DFT results

Task: estimate the r2SCAN+rVV10 result for a free-standing (112) film of 8 cation layers cut from tetragonal (P42/nmc) Hf0.5Zr0.5O2 (indexed on a 3.6 × 3.6 × 5.2 Å cell, Hf and Zr in alternate planes, with 1 × (O replaced by 2 Cl) on each face per 37 Å² cell) (remark: not checked against measurements; it may have no barrier to the lower form; only metastable).
Answer: mean bond length of Cl bound to 1 cation (at the face with the higher vacuum level) 2.41 Å, mean Bader charge of Cl bound to 1 cation (at the face with the higher vacuum level) -0.65 e, mean cation–O bond length for 3-coordinate O on the higher-vacuum-level side 2.10 angstrom and average net Bader charge of O with 3 cation neighbors at the face with the higher E_vac -1.30 e